Simulation summary

1. amorphous SiO2 with 4.1×10¹⁴ OH/cm², MoCl5 adsorbed on a full inhibitor layer of octylphosphonic acid (bound by OctPO3H2 + OH* → PC8H18O3* + H2O; 4.1 per nm²), less one molecule per cell,, 1.45 nm² cell: rev-vdW-DF2//r2SCAN+rVV10 (remark: not checked against measurements; one patch of a glass that a learned potential made; the reference layer relaxed to a lower form; the slab has a lower form) molecular adsorption energy (negative if bound) -0.76 eV
2. bare tungsten(110), (cyclopentadienyl)tris(dimethylamido)zirconium adsorbed on a full inhibitor layer of (dimethylamino)trimethylsilane (bound by SiMe3(NMe2) → SiC5H14N* + ½ H2; 2.0 per nm²), 1.48 nm² cell: rev-vdW-DF2//r2SCAN+rVV10 (remark: not checked against measurements) molecular adsorption energy (negative if bound) -0.67 eV
3. TiN (100), bare, tris(methylcyclopentadienyl)yttrium adsorbed on a full inhibitor layer of butanethiol (bound by BuSH → C4H9S* + ½ H2; 5.6 per nm²), 1.78 nm² cell: r2SCAN+rVV10 (remark: not checked against measurements; its electronic state is in doubt; the reference layer relaxed to a lower form) molecular adsorption energy (negative if bound) -0.58 eV
4. bare copper(111), (benzene)(1,3-cyclohexadiene)ruthenium adsorbed on a full inhibitor layer of aniline (bound by aniline → C6H6N* + ½ H2; 5.4 per nm²), less one molecule per cell,, 1.48 nm² cell: rev-vdW-DF2//r2SCAN+rVV10 (remark: not checked against measurements) molecular adsorption energy (negative if bound) -0.59 eV
5. OH/4H-SiC(0001) (one OH on every first-layer Si), (1-ethyl-1,4-cyclohexadiene)(ethylbenzene)ruthenium adsorbed, 0.98 nm² cell: HSE06-D3(BJ)//r2SCAN+rVV10 (remark: not checked against measurements; crowded by its periodic images; on the hexagonally stacked one of this polytype's two terraces) molecular adsorption energy (negative if bound) -0.93 eV
6. bare ruthenium(0001), tricarbonyl(trimethylenemethane)ruthenium adsorbed on a full inhibitor layer of phenol (bound by phenol → C6H5O* + ½ H2; 2.5 per nm²), less one molecule per cell,, 1.57 nm² cell: r2SCAN+rVV10 (remark: not checked against measurements) molecular adsorption energy (negative if bound) -4.00 eV
7. amorphous Si3N4 with 4.3 NH2 and 4.3 NH per nm², bis(acetylacetonato)dicarbonylruthenium adsorbed, 2.33 nm² cell: HSE06-D3(BJ)//r2SCAN+rVV10 (remark: not checked against measurements; one patch of a glass that a learned potential made; the slab has a lower form) molecular adsorption energy (negative if bound) -1.15 eV
8. Cu2O(100) with 5.6 bridging OH per nm² (a model of copper's native oxide), carrying the product of O-H* + CoCp2 → O-Co(C5H5)* + CpH, H2 adsorbed, 1.43 nm² cell: rev-vdW-DF2//r2SCAN+rVV10 (remark: not checked against measurements; a bond of the adsorbed molecule is much longer than in the gas; the precursor's own reaction is doubtful) molecular adsorption energy (negative if bound) -0.34 eV
9. amorphous HfO2 with 6.7×10¹⁴ OH/cm², butylsilane adsorbed, 1.19 nm² cell: HSE06-D3(BJ)//r2SCAN+rVV10 (remark: not checked against measurements; one patch of a glass that a learned potential made) molecular adsorption energy (negative if bound) -1.05 eV
10. bare rhodium(111), tetrakis(dimethylamido)hafnium adsorbed on a full inhibitor layer of aniline (bound by aniline → C6H6N* + ½ H2; 3.0 per nm²), less one molecule per cell,, 0.99 nm² cell: optB88-vdW//r2SCAN+rVV10 (remark: not checked against measurements; its electronic state is in doubt; r2SCAN+rVV10's magnetism here may be an artefact) molecular adsorption energy (negative if bound) -1.47 eV
11. amorphous TiO2 with 4.1 OH per nm², TiCl4 adsorbed on a full inhibitor layer of (dimethylamino)trimethylsilane (bound by SiMe3(NMe2) + H* → SiC3H9* + C2H7N; 3.4 per nm²), 1.46 nm² cell: ωB97M-V//r2SCAN+rVV10 (remark: not checked against measurements; one patch of a glass that a learned potential made) molecular adsorption energy (negative if bound) -1.30 eV
12. hydroxylated monoclinic ZrO2(-111), with 4.5 bridging OH per nm², H2 adsorbed on a full inhibitor layer of ethanol (bound by EtOH + OH* → C2H5O* + H2O; 4.5 per nm²), 1.33 nm² cell: rev-vdW-DF2//r2SCAN+rVV10 (remark: r2SCAN+rVV10 missed its lab check on layers' densities and losses) molecular adsorption energy (negative if bound) -0.10 eV